Al2SnWO8 [Cm, #8], shear strain of +3.38% between the [100] and [010] directions by DFT (PBE) => E(ε) − E(0) 2.451 meV per atom, τ 1.914 GPa